Calculated properties

HSEsol gives PtSb2 in Fm-3m a lowest Γ-point phonon frequency excluding acoustic modes (imaginary reported as negative) of 113.7 1/cm.
PET-OMAD-S (machine-learned potential) gives Zn3SnSeTe3 in P4/mmm, No. 123 a lowest Γ-point phonon frequency excluding acoustic modes (imaginary reported as negative) of -101.0 1/cm.
r²SCAN predicts that Ca2CdTeO6 in R3, No. 146 has a lowest Γ-point phonon frequency excluding acoustic modes (imaginary reported as negative) of 126.3 1/cm, an average high-frequency dielectric constant of 3.770, a directionally averaged long-wavelength refractive index of 1.942 and a birefringence n_∥ − n_⊥ relative to the optic axis of -0.024.
GGA-PBEsol gives Pd2PtAu in P4/mmm a lowest Γ-point phonon frequency excluding acoustic modes (imaginary reported as negative) of 76.05 1/cm.
HSE gives Ca4La2AlInO2 in I4/mmm, No. 139 a lowest Γ-point phonon frequency excluding acoustic modes (imaginary reported as negative) of -25.16 1/cm.
PET-OMat-S (machine-learned potential) predicts that the Ca-Pd-Au compound Ca2PdAu in Fm-3m, No. 225 (-1% biaxial strain in the (110) plane) has a lowest Γ-point phonon frequency excluding acoustic modes (imaginary reported as negative) of 47.18 1/cm.
GGA-PBEsol predicts that the titanium indium nitride Ti2InN in R-3m, No. 166 has a lowest Γ-point phonon frequency excluding acoustic modes (imaginary reported as negative) of 105.2 1/cm.
r²SCAN+D4 gives Ga3AlPAs3 in Pmm2, No. 25 (+1% biaxial strain in the (001) plane) a lowest Γ-point phonon frequency excluding acoustic modes (imaginary reported as negative) of 78.14 1/cm, an average high-frequency dielectric constant of 10.10 and a directionally averaged long-wavelength refractive index of 3.178.